DFT results

Q: What does r2SCAN give for an In atom (bonded to 5 O; 3.63 Å from the defect) at interstitial H (charge -1; as H on metal; nearest metals Ga at 1.6 Å, In at 2.5 Å, In at 2.8 Å, In at 3.1 Å and Ga at 3.2 Å) in a-InGaZnO4 (remark: not checked against measurements; a learned potential made the glass; usually not the lowest form at this charge; without the cell's charged background, about 0.2 eV higher per unit of positive charge; with the core hole its sign may differ)?
A: The initial-state indium 1s core-electron binding energy minus its mean value in the film without defects is -0.30 eV and the initial-state chemical shift of the In 1s XPS binding energy from the same atom's defect-free value is -0.15 eV.